First-principles data

Q: What does GGA-PBEsol give for orthorhombic MnMg$_{2}$Se$_{3}$ (space group Imm2) (at 1 GPa)?
A: The average volume per atom is 25 Å³ per atom.